Formula	Space group	Functional	Remark	Energy of mixing ΔE_mix (reference states: BaLa₂ZnO₅ and SrLa₂ZnO₅, both in space group I4/mcm) [meV atom⁻¹]
BaSrLa₄Zn₂O₁₀	I422	PBEsol+D3(BJ)	doubtful: it includes the strain energy of another functional's geometry	0.635